Q: What does r²SCAN+rVV10 give for V2Ru3Cu (space group P4/mmm, tetragonal)?
A: The mean density of states in a window of roughly ±0.2 eV centred on EF is 0.394 states/eV per atom.

Task: estimate the LDA result for L12 TaIr3 (at p = 2 GPa).
Answer: mean density of states in a window of roughly ±0.2 eV centred on EF 0.356 states/eV per atom and Fermi velocity averaged over the Fermi surface 6.312 10⁵ m/s

Task: estimate the LDA (VWN) result for MgZrCo (space group Cmcm) (at 6 GPa).
Answer: mean density of states in a window of roughly ±0.2 eV centred on EF 0.681 states/eV per atom

Q: What does rVV10 give for HfTaS3Se (space group P3m1, trigonal)?
A: The mean density of states in a window of roughly ±0.2 eV centred on EF is 0.403 states/eV per atom, the arithmetic mean of the Voigt and Reuss shear moduli is 26.34 GPa, the Hill Young's modulus EH is 65.34 GPa, the c11 is 132.3 GPa, the c12 is 32.44 GPa and the c13 is 12.77 GPa.